r²SCAN predicts that a Ga atom (bonded to 4 O; 3.06 Å from the defect) at interstitial H (charge -1; as H on metal; nearest metals Ga at 1.6 Å, Zn at 1.7 Å, Ga at 3.1 Å, Ga at 3.1 Å and Ga at 3.1 Å) in low-density amorphous InGaZnO4 (5.53 g/cm³) (remark: such values missed their lab check; a learned potential made the glass; usually not the lowest form at this charge) has a ⁷¹Ga NMR quadrupolar coupling parameter C_Q of 15.9 MHz and an EFG asymmetry parameter η of 0.66.
r²SCAN+rVV10 gives an N atom (in C7H11HfN; bonded to 2 C and Hf; accepting an H bond from O) of the adsorbed product of the step O-Hf(C5H5)(NMe2)2* + H → O-Hf(C5H5)(NMe2)* + HNMe2 (earlier: HfCp(NMe2)3 binds at O-H and loses NMe2 as HNMe2) on α-cristobalite SiO2(101) surface with 4.9 single silanol groups per nm² (coverage 0.61 per nm²) (remark: the product may have lower forms) a min. N-C bond distance of 1.46 Å, a N-C bond length (max) of 1.47 Å, an internuclear distance of the nitrogen-hafnium bond of 2.15 Å, an accepted H-bond length (H···acceptor, O donor) of 1.63 Å and a vertical offset Δz from the highest non-H atom of the pre-adsorption surface of 1.6 Å.
r²SCAN with HSE06 band edges gives a Si substitutional in cubic diamond (C) (with the pure elements as reservoirs) (remark: not checked against measurements) a formation energy for EF in the middle of the band gap of 4.22 eV and a stable charge state q at midgap EF of 0.00 e.